Simulation summary

HSE06@PBE predicts that the (10$\bar{1}$0) surface plane of wurtzite GeSi [P6$_3$mc, No. 186] (16.9 Å film, hydrogen-capped) has a computed smallest direct gap of 1.262 eV. PBE+D3(BJ) gives the (001) surface of SnGeSi [C2/m] (10.6 Å film, hydrogen-capped) a computed smallest direct gap of 0.876 eV.